DFT results

At the DFT-HSE06 level, the (As_{Si} + V_{C}) complex in 4H-SiC (P6_3mc) (on the hexagonal site of C and the hexagonal site of Si, net spin 0 μB at charge +1 and 1 μB at charge 0) (remark: the carrier changes its orbital on the way; from an extrapolated curve; such barriers missed their lab check, and real ones can be far lower) shows a classical capture barrier from the configuration-coordinate curves (electron capture at charge +1) of 0.11 eV. At the DFT-r2SCAN level, Se_{O} in m-HfO2 (on the O site with 3 Hf neighbours at a mean 2.08 Å, net spin 0 μB at charge +2 and 1 μB at charge +1) (remark: it has rearranged away from the named sites; one charge is never the lowest (negative U); from an extrapolated curve; such barriers missed their lab check, and real ones can be far lower) shows a classical capture barrier from the configuration-coordinate curves (electron capture at charge +2) of 0.13 eV. According to DD-r²SCAN, Ge_{N} in Al1 N1 (net spin 2 μB at charge +1 and 1 μB at charge 0) (remark: the carrier changes its orbital on the way; from an extrapolated curve; such barriers missed their lab check, and real ones can be far lower) has a classical capture barrier from the configuration-coordinate curves (hole capture at charge 0) of 1.55 eV. According to HISS, Nb_{Si} in Si (net spin 1 μB at charge 0 and 2 μB at charge -1) (remark: such barriers missed their lab check, and real ones can be far lower) has a classical capture barrier from the configuration-coordinate curves (electron capture at charge 0) of 2.05 eV and a Marcus capture barrier (electron capture at charge 0) of 2.09 eV.